DFT results

CCSD(T)//ωB97X-D3(BJ) run on ionizing collision of an electron with a free TaCl₃ molecule producing TaCl₂ + Cl⁺ + 2e (remark: not checked against measurements; a ground state's spin is unsure) finished: thermodynamic threshold (T = 0 K) = 17.69 eV